{"formula": "amorphous Si3N4 bearing 4.3 NH2 groups and 4.3 NH groups per square nanometer", "case": "surface N atom (bonded to H and Si, and to Si of the adsorbate; 0.2 Å below the adsorbate-free surface's top heavy atom) beside reacted SiF4 (split into F3Si (on N) and F (on Si)), coverage 0.86 per nm²", "xc": "r2SCAN on r2SCAN+rVV10 geometries", "remark": "one small patch, and a learned potential made the glass; the surface is metastable, as it has a lower form; other products may be lower", "Bader charge of N (ground state) [e]": -1.99, "Bader charge of N (with the core hole, counting its charge) [e]": -1.57}